Simulation summary

Compound; Theory; Remark; Result
Mg0.8125Hg0.1875Te/Ga0.0625In0.9375Sb grown on InSb(110); HSE06+SOC; "a layer has next to no gap; this method failed a lab check: barrier for electrons"; CBM of Ga0.0625In0.9375Sb relative to Mg0.8125Hg0.1875Te -0.835 eV
TiW(110) [bcc (110)]/cubic LaAlO3(110) junction; r²SCAN+rVV10; -; "shortest interatomic distance across the interface 2.10 angstrom; interfacial dipole shift 1.67 eV"
Co2AlSi2(0001) on a CdO(100) substrate; r²SCAN+rVV10 with HSE06 band edges; this method failed a lab check: a barrier's change between two metals on one substrate; "electron barrier height -1.26 eV; hole barrier height 2.14 eV"
Fd-3m Si(110) on I-42d ZnGeAs2(110); r²SCAN+rVV10; not checked against measurements; "VBM of Si relative to ZnGeAs2 -0.30 eV; CBM of Si relative to ZnGeAs2 -0.15 eV"
Co2B(101)/Sb2Se3(100) junction; r²SCAN+rVV10; -; "shortest interatomic distance across the interface 2.18 angstrom; interfacial dipole shift 0.20 eV"
Ca(111)/V2AlC(0001) junction; r²SCAN+rVV10; -; "work of separation 2.31 J/m²; shortest interatomic distance across the interface 2.88 angstrom; Φ(Ca) − Φ(V2AlC) -1.77 eV"
Pt2Si3(0001)/LuRh2(111) junction; r²SCAN+rVV10; -; "work of separation 3.61 J/m²; shortest interatomic distance across the interface 2.25 angstrom; Φ(Pt2Si3) − Φ(LuRh2) -0.68 eV"
P4/nmm BiOF(001) on Fm-3m PbSe(100); r²SCAN+rVV10; -; "work of separation 0.45 J/m²; shortest interatomic distance across the interface 2.56 angstrom; interfacial dipole shift -0.26 eV"